compound	symmetry	system	method	remark	result	experimental value
Ni₄B₃	Pnma, no. 62	at 600 kelvin	DFT-r2SCAN	metallic, and in good metals electrons carry most of the heat; the lattice part leaves out scattering by electrons, so may be too high	lattice contribution to the thermal conductivity parallel to a 3.5 W/m-K; κph ∥ b 4.8 W/m-K; κph ∥ c 3.9 W/m-K	-
MgZrNi₂Sb₂	I-42d, no. 122	-	DFT-r2SCAN	-	ε(0) 23.6	-
CaCu2F9	P321	-	DFT-r2SCAN	may be too low, without LO-TO splitting	largest phonon frequency in the Brillouin zone 606 cm^-1	-
NaLiS	P4/nmm	electrons	r2SCAN + spin-orbit coupling	-	maximum PF/τ at 600 K with a Seebeck coefficient of at least 100 μV/K in magnitude 6.5 ×10¹⁰ W/(m K² s); maximum PF/τ at 900 K with a Seebeck coefficient of at least 100 μV/K in magnitude 13 ×10¹⁰ W/(m K² s)	-
BiSb₃S₆	P2₁/m, no. 11	hole-type charge carriers	r2SCAN + spin-orbit coupling	The undoped crystal's own electrons and holes change the coefficient by 10 μV/K or more up to 10¹⁹ per cm³ at 900 K, and the second set's often at heavier doping and lower temperature too. Those values hang on the gap, and on giving electrons and holes the same relaxation time. r2SCAN usually makes a gap too narrow. HSE06 gives these bands a gap of 1.24 eV	thermoelectric power (TEP) at 900 K with doping of 1e+18 per cubic centimetre 126 μV/K; thermoelectric power (TEP) at 900 K with doping of 1e+19 per cubic centimetre 478 μV/K; thermoelectric power (TEP) at 900 K with doping of 1e+20 per cubic centimetre 294 μV/K; thermoelectric power (TEP) at 900 K with doping of 1e+21 per cubic centimetre 102 μV/K	-
PbPdF₄	I4/mcm, no. 140	-	DFT-r2SCAN	-	cell volume per atom 15.6 Å3/atom	-
tetragonal Ni₃P	-	-	DFT-r2SCAN	-	dω_max/dP 3.4 cm-1/GPa; Grüneisen constant of the highest-frequency vibration 1.79; min. Grüneisen γ (modes ≥ 50 cm-1) 1.52; B 221 GPa	bulk modulus = 195 GPa (schreibersite, 298 K, isothermal, third-order Birch-Murnaghan fit, powder and single-crystal data, synchrotron XRD compression)
IrSiTe	P2₁/c, no. 14	-	r2SCAN + spin-orbit coupling	The undoped crystal's own electrons and holes change the coefficient by 10 μV/K or more up to 10¹⁸ per cm³ at 900 K, and the second set's often at heavier doping and lower temperature too. Those values hang on the gap, and on giving electrons and holes the same relaxation time. r2SCAN usually makes a gap too narrow. HSE06 gives these bands a gap of 1.51 eV	600 K thermoelectric power (TEP) without doping 399 μV/K; 900 K thermoelectric power (TEP) without doping 251 μV/K	-
Zn₂(PO₄)(OH)	P-1, no. 2	at 300 kelvin	DFT-r2SCAN	-	lattice thermal conductivity (kL) 3.5 W/m-K; isotopically pure κph 3.5 W/m-K; phonon thermal conductivity κph in grains of size 100 nm 2.3 W/m-K; lattice contribution to the thermal diffusivity 1.4 mm²/s; isochoric volumetric heat capacity 2.49 MJ/(m³ K); heat-capacity-weighted anharmonic linewidth (% of frequency) 3.4	-
Na5Er4Si4O16F	I-4	at 300 K	DFT-r2SCAN	-	lattice thermal conductivity (kL) 1.9 W/m-K; isotopically pure κph 1.9 W/m-K; phonon thermal conductivity κph in grains of size 100 nm 1.6 W/m-K; lattice contribution to the thermal diffusivity 0.74 mm²/s; isochoric volumetric heat capacity 2.61 MJ/(m³ K); heat-capacity-weighted anharmonic linewidth (% of frequency) 3.4	-
SrSiO3	Pm-3m	holes	r2SCAN + spin-orbit coupling	-	peak relaxation-time-normalized power factor at room temperature 29 ×10¹⁰ W/(m K² s); peak relaxation-time-normalized power factor at 600 K 66 ×10¹⁰ W/(m K² s); peak relaxation-time-normalized power factor at 900 K 92 ×10¹⁰ W/(m K² s)	-
Pt₃Cd	Cmmm, no. 65	-	DFT-r2SCAN	without LO-TO splitting	highest phonon wavenumber at q = 0 (without LO–TO splitting) 198 cm^-1	-
Bi₂Sb₂Te₃Se₃	R3m, no. 160	-	r2SCAN and r2SCAN+rVV10	-	electronic contribution to the dielectric constant 22.7; ionic permittivity 57.4; index of refraction (n) 4.76; birefringence 1.151; reflectance in the transparent region below the gap 0.426; electronic contribution to the polarizability 65.0 Å³ per formula unit	-
GaAl₂P₃	Cc, no. 9	electron transport	HSE06 + spin-orbit coupling	-	thermoelectric power (TEP) at room temperature with doping of 1e+18 per cubic centimetre -470 μV/K; thermoelectric power (TEP) at room temperature with doping of 1e+19 per cubic centimetre -276 μV/K; thermoelectric power (TEP) at room temperature with doping of 1e+20 per cubic centimetre -108 μV/K; thermoelectric power (TEP) at room temperature with doping of 1e+21 per cubic centimetre -31 μV/K	-
Se₂F	P1, no. 1	-	r2SCAN and r2SCAN+rVV10	signs depend on the cell's orientation	r33 Pockels coefficient -6.18 pm/V; r43 Pockels coefficient -5.53 pm/V; r23 Pockels coefficient 5.31 pm/V; r22 Pockels coefficient -4.42 pm/V; r61 Pockels coefficient -4.41 pm/V; r32 Pockels coefficient -3.04 pm/V	-
Cd₃Te₂Se	Cc, no. 9	-	r2SCAN and r2SCAN+rVV10	signs depend on the cell's orientation	r33^ion 0.79 pm/V; r21^ion 0.56 pm/V; r11^ion -0.60 pm/V; r62^ion 0.56 pm/V; r42^ion -0.40 pm/V; r23^ion -0.37 pm/V	-